Simulation summary

Rb4HgP2 in R-3m / r2SCAN+rVV10 / volumetric mass density 3.66 g/cm³ / energy above the convex hull of competing phases -60 meV per atom / cohesion energy 2.05 eV atom⁻¹
PbSnF4 in R-3m / r2SCAN+rVV10 / volumetric mass density 6.69 g/cm³ / energy above the convex hull of competing phases 90 meV per atom / cohesion energy 4.12 eV atom⁻¹ [measured: PbSnF4 (tetragonal, P4/nmm): density 6.57 g/cm³ (X-ray density)]